Compound & Symmetry & System & Functional & Remark & Result \\
\hline
amorphous In$_2$O$_3$ (a-In$_2$O$_3$) & - & O atom (neighbours In at 2.08 Å (which has 5 O), In at 2.16 Å (5 O), In at 2.23 Å (5 O), In at 2.24 Å (4 O); 2.61 Å from the defect) at an O vacancy (charge 0; the missing O was bonded to 4 In; nearest metals In at 1.7 Å, In at 2.0 Å, In at 2.3 Å, In at 2.7 Å and In at 3.4 Å), 1 eV broadening, energy scale calibrated to ZnO's measured peak & r2SCAN with a full core hole & such values missed their lab check; a learned potential made the glass & rising-edge energy at 0.25 Mb in the O K-edge absorption spectrum 531.47 eV; center of mass of the O K-edge XAS spectrum between 528 and 548 eV 538.51 eV; O K-edge XANES peak energy (peak 1 of 4) 532.9 eV; O K-edge absorption peak energy (2nd of 4 peaks) 535.9 eV; energy position of peak 3 of 4 in the O K-edge absorption spectrum 539.8 eV; O K-edge NEXAFS peak position (4th of 4) 545.7 eV \\
amorphous SnO2 & - & one H2 molecule, at one cell's bottleneck, in a ring of 4 Sn and 4 O atoms, centred 1.57 Å from the nearest atom of the undisturbed glass, closest contact H to O 1.82 Å & PBE0-D3(BJ) on r2SCAN+rVV10 geometries & not checked against measurements; a learned potential made the glass; bonds of the glass change; for the intact gas, which may also react with the glass & E$_{TS}$ − E$_{gas}$ for permeation (TS: highest point of the easiest path through the glass, gas: free-gas reference state) 1.85 eV; migration barrier from the lowest-energy site to the highest saddle point on the most favorable path through the glass 1.79 eV \\
bare diamond(100), with symmetric dimers (2×1) & - & B atom (in BCl2; bonded to 2 Cl, and to C of the surface) of reacted BCl3 (split into BCl2 (on C) and Cl (on C)), coverage 0.99 per nm² & r2SCAN ΔSCF on r2SCAN+rVV10 geometries & not checked against measurements; other products may be lower; less sure, as electrons probably drifted into a level that the hole pulls down & B 1s CLS relative to B coordinated to 3 Cl in an isolated BCl$_3$ molecule -2.63 eV; final-state relaxation contribution to the B 1s chemical shift from boron bonded to 3 chlorine atoms in the free BCl$_3$ molecule -2.06 eV \\
polar orthorhombic (Pca21) HfO2 with Ca on 6.25% of the cation sites and Ta on 12.5% of the cation sites & - & stress-free, one quasi-random Hf26Ta4Ca2O64 cell, single domain, axis 1 the long one and 3 along the polarization as counted from fluorite & DFT-PBEsol & not checked against measurements & C44 81 GPa; C55 80 GPa; C66 120 GPa \\
amorphous Ga$_2$O$_3$ (a-Ga$_2$O$_3$) & - & Ga atom (bonded to 4 O; 3.99 Å from the defect) at an O vacancy holding two H (charge +2; as one H on metal and a hydroxyl; the missing O was bonded to 3 Ga; nearest metals Ga at 1.8 Å, Ga at 1.9 Å, Ga at 2.3 Å, Ga at 3.0 Å and Ga at 3.7 Å) & DFT (r2SCAN) & not checked against measurements; a learned potential made the glass; without the cell's charged background, about 0.2 eV higher per unit of positive charge; with the core hole its sign may differ & initial-state gallium 1s core-electron binding energy minus its mean value in the film without defects 0.05 eV; defect-induced initial-state shift in the Ga 1s binding energy of the same atom 0.24 eV \\
orthorhombic antipolar HfO$_2$ (space group No. 61, Pbca) containing aluminum on 9.38% and vanadium on 9.38% of its cation sites & - & stress-free, one quasi-random Hf26Al3V3O64 cell & r2SCAN+rVV10 & - & effective CN of O 3.1; average first-shell bond length of O 2.061 Å \\
zircon-type hafnium silicate & - & manganese substituting for hafnium, net spin 3 μB at charge 0 and 4 μB at charge -1 & HISS + one-dimensional multiphonon theory with HSE06 coupling & from an extrapolated curve; other routes probably dominate; such values missed their lab check badly, and real capture can be far faster & direct nonradiative multiphonon hole capture cross section at T = 300 K, initial charge state -1 5.4e-19 cm² \\
copper & Fm$\bar{3}$m, No. 225 & randomly distributed substitutional Mo on Cu sites, 12.0 per 100 lattice sites, begun with parallel moments & r2SCAN on PBEsol geometries & this functional tends to overestimate metals' moments; relaxed without spin & mean absolute local magnetic moment 0.01 μB; largest absolute magnetic moment on any atom 0.54 μB \\
zinc-blende ZnSe & F-43m & F on Se's site, charge +1, F relaxed off the site, no free-carrier scattering, 1e20 defects/cm³ & r2SCAN + T-matrix and Boltzmann transport & this method missed its lab check on dopants that give free carriers; the defect's scattering is probably a little low; rough, as a distortion around the defect is nearly unstable & average rate of phonon scattering by defects at 0.5 THz 0.66 ns⁻¹; average rate of phonon scattering by defects at 1 THz 33 ns⁻¹; average rate of phonon scattering by defects at 1.5 THz 81 ns⁻¹; average rate of phonon scattering by defects at 2 THz 62 ns⁻¹; average rate of phonon scattering by defects at 3 THz 59 ns⁻¹ \\
amorphous Ga-Zn-O with Ga:Zn = 2:1 & - & O atom (bonded to 2 Ga and 1 Zn; 3.42 Å from the defect) at an O vacancy (charge 0; the missing O was bonded to 2 Ga and 1 Zn; nearest metals Ga at 1.5 Å, Ga at 1.7 Å, Zn at 2.6 Å, Zn at 3.2 Å and Ga at 3.6 Å) & HSE06 on r2SCAN geometries & such values missed their lab check; a learned potential made the glass & ¹⁷O QCC (C_Q) 5.49 MHz \\
a shorted capacitor of polar (Pca21) Hf0.5Zr0.5O2 (001) between Hf(0001) electrodes & - & 8 cation planes thick, ordered alloy, hcp Hf strained to fit the film, abrupt single-domain model, polarization counted from cubic fluorite, polarized from bottom to top, with one O moved from the film's outermost layer into the electrode at the top interface, one per 79 Å², neutral cell & PBEsol on r2SCAN+rVV10 geometries & the same calculation in r2SCAN+rVV10 missed its lab check; the electrode is strained by up to 5.1% & energy cost of moving the O atom from the film into the electrode -0.55 eV \\
monoclinic HfO2 & P21/c & W on Hf's site next to interstitial H, net spin 1 μB at charge -2 and 0 μB at charge -3 & DFT (r2SCAN) & this method missed its lab check & (-2/-3) charge transition level above the VBM 4.37 eV; (-2/-3) charge transition level below the CBM 0.21 eV \\